Calculated properties

compound; symmetry; theory; result
fcc Pr; -; r2SCAN; "colour CIELAB (L*) 83; colour CIELAB (a*) 1; colour CIELAB (b*) 1; colour CIELAB (C*) 2"
CsMgSbTe3; Cmc21; r2SCAN+rVV10; "mean Bader charge (Cs) 0.78 e; mean Bader charge (Mg) 1.59 e; mean Bader charge (Sb) 0.66 e; mean Bader charge (Te) -1.01 e"
Cs4Ge3Br10; I4/mmm; r2SCAN+rVV10; band centre from the valence band top (filled shells, Br 4p) -3.17 eV
Li5I4Br; P3m1; r2SCAN+rVV10; "nearest neighbours (Li–Br) 2.49 Å; nearest neighbours (Li–I) 2.73 Å"